Computed values

Q: What does DFT (r2SCAN) give for an In atom (bonded to 6 O; 3.85 Å from the defect) at an O vacancy holding one H (charge -1; as H on metal; the missing O was bonded to 2 In and 1 Ga; nearest metals Ga at 1.5 Å, In at 1.8 Å, In at 2.3 Å, Zn at 3.1 Å and Zn at 3.2 Å) in amorphous InGaZnO4 (cooled at 3 K/ps) (remark: such values missed their lab check, which had only other elements; a learned potential made the glass; it may ionize in a larger cell; metals trap two of the electrons, and in HSE06 such forms are almost never as stable as charge +1)?
A: The indium-115 quadrupolar coupling C_Q is -196 MHz and the EFG tensor asymmetry is 0.56.

Task: estimate the LAK on r2SCAN geometries result for an In atom (bonded to 5 O; 3.92 Å from the defect) at an O vacancy (charge 0; the missing O was bonded to 1 In, 1 Ga and 1 Zn; nearest metals Ga at 1.5 Å, In at 1.9 Å, Zn at 2.5 Å, Ga at 3.4 Å and Zn at 3.5 Å) in amorphous In-Ga-Zn oxide (In:Ga:Zn = 2:1:1) (remark: such values missed their lab check, which had only other elements; a learned potential made the glass; the sign means little, as η is near 1).
Answer: indium-115 quadrupolar coupling C_Q 196 MHz